Calculated properties

Ca₄Pd₆Ge₇ (Im3̄m) by r2SCAN meta-GGA -> volume 19.2 Å³/atom
RaPdHg (P6̄2m) by anisotropic Eliashberg theory in PBEsol -> superconducting temperature by anisotropic Eliashberg theory 0.2 K
Rb₂SiSb₂ (Ibam) by r2SCAN meta-GGA -> electronic permittivity 6.59
URe₃C (Pm3̄m) by r2SCAN meta-GGA -> net magnetic moment 0.00 μB/atom
Heusler Li₂CaSn by r²SCAN+rVV10 -> density 3.50 g/cm³, energy above competing phases -60 meV/atom, cohesive energy 2.82 eV/atom, states at Fermi level 0.02 per eV per atom
Ni (nickel), no spin by r2SCAN meta-GGA -> formation energy 0.12 eV/atom
MoZn₉ (R3m) by r2SCAN meta-GGA -> density 7.96 g/cm³, cohesive energy 1.84 eV/atom, states at Fermi level 0.334 per eV per atom
CaZnNI (Cmcm) by r2SCAN meta-GGA -> net magnetic moment 0.00 μB/atom
BaUO₂F₄ (C2/m) by HSE06 hybrid DFT -> calculated band gap 4.88 eV
K₄PtTe₂ (R3̄m) by r²SCAN+rVV10 -> lowest optical vibration at Γ 32 cm⁻¹, highest vibration at Γ, with the longitudinal shift 194 cm⁻¹
HgB2S4 (P-1) by HSE06 hybrid DFT -> calculated band gap 3.65 eV
MgIrGe (Pnma) by a learned potential, at 300 K with vibrations, on a structure that the potential relaxed and DFT didn't -> volume at 300 K with vibrations by a learned potential 16.34 Å³ per atom